Calculated properties

Task: estimate the DFT-r2SCAN result for the (111) surface of ZrN (zirconium nitride) [Fm-3m, No. 225] (15.9 Å slab cleaved between layers 1.32 Å apart to expose N and Zr on opposite faces, positions optimized in the 1×1 cell, zirconium lying 0.76 Å below the highest atom of the nitrogen face) (remark: r2SCAN probably overstates the clean faces' magnetism).
Answer: outward displacement from the ideal bulk position 0.24 angstrom, in-plane displacement from the bulk position 0.00 angstrom, QTAIM atomic charge 2.27 e, d_min(Zr-N) 2.021 angstrom and atomic magnetic moment 0.00 μB

Task: estimate the DFT-HSE06 result for a N_O-La_Hf pair in HfZrO4 (HZO) [Pc, No. 7] (polar orthorhombic phase, Hf and Zr in alternate (001) planes, charge +1, spin 1/2, on the O site with 2 Hf and 2 Zr at a mean 2.19 Å, about C1 symmetry, nucleus: Hf with 6 O at 1.97 to 2.27 Å and 1 N at 2.15 Å, 2.15 Å from the atom with the most spin) (remark: this charge is never the stable one; the isotropic part lacks core polarization).
Answer: ¹⁷⁷Hf HFC principal value Aii (lowest in magnitude) -9.99 MHz, intermediate-magnitude principal value of the ¹⁷⁷Hf hyperfine tensor -10.3 MHz and principal component of A(¹⁷⁷Hf) with the largest absolute value -11.0 MHz